When S3 Te4 Zn7 (space group Imm2, no. 44) is calculated with DD-r²SCANH, the calculated lowest direct band-gap energy E_dir is 1.743 eV.
We ran AM05+U+SOC on H4NiO2Br2 (space group C2/m) and found that its calculated E_gap is 2.11 eV.
When Ni7 Pt1 (space group Fm-3m, no. 225) is calculated with EAM (force field) (remark: without LO-TO splitting), the highest Γ-point phonon frequency is 310 cm⁻¹.
When PdNiGe (space group P4/nmm) is calculated with SevenNet-l3i5 (machine-learned potential) (remark: without LO-TO splitting), the highest Γ-point phonon frequency is 283 cm⁻¹.
When Cl4 Cu2 Zn1 (space group I-42m, no. 121) is calculated with PBEsol, the CBM effective mass is 0.32 m_0.
We ran PBEsol on Ni1 Sc1 Sn1 (space group F-43m, no. 216) and found that its electrical resistivity at 300 K is 38.7 μΩ·cm.
We ran HSE06 on awaruite (Ni3Fe) and found that its net magnetic moment μ is 1.52 Bohr magnetons per atom. Experiment gives it a saturation moment per atom of 1.22 μB (single crystal, 300 K, atomically ordered, volume magnetization).
We ran HSE06 on Co2 Hf1 Sc1 (space group Fm-3m, no. 225) and found that its cell volume per atom is 16.3 Å3/atom.
When O3 Sr1 (space group Aea2, no. 41) is calculated with r²SCAN+D4, the cell volume per atom is 14.1 Å3/atom.
When Ag1 Ti2 Zn1 (space group I4/mmm, no. 139) is calculated with HSE06, the wavenumber of the lowest-lying optical phonon at the Brillouin zone centre (negative if imaginary) is 145.5 cm⁻¹.
When Si2CN4 (space group Aea2) (-1.2% uniaxial strain along [100]) is calculated with r²SCAN, the energy difference ΔE with respect to the unstrained lattice is 0.861 meV per atom and the σ_uniaxial (tensile > 0) is -1.738 GPa.
We ran r²SCAN+D3(BJ) on O3 Sr2 Zn1 (space group Pnma, no. 62) (+2% biaxial strain parallel to (100), zero out-of-plane strain) and found that its average electronic part of the relative permittivity is 3.764 and its static refractive index n(0) averaged over directions is 1.940.
We ran LMBJ on In1 O12 Sc6 Y1 (space group R-3, no. 148) (lattice parameters set to Sc6YGaO12 values) and found that its calculated E_gap is 5.57 eV.
We ran PET-OMAD-S (machine-learned potential) on La4PAsSb2 (space group P2/m) and found that its cell volume per atom is 30.9 Å3/atom.
When L12 NbRu3 (space group Pm-3m, no. 221) is calculated with optB88-vdW, the average DOS within approximately ±0.2 eV of the Fermi level is 1.147 states/eV per atom and the Fermi-surface average of vF is 4.715 10⁵ m/s.
We ran PBE0-1/3 on KBr2 (space group C2/m) and found that its wavenumber of the lowest-lying optical phonon at the Brillouin zone centre (negative if imaginary) is 29.53 cm⁻¹.